SCAN run on rhombohedral SnHgS2 (R-3m) (remark: doubtful: it includes the strain energy of another functional's geometry) finished: ΔH_f = -0.23 eV per atom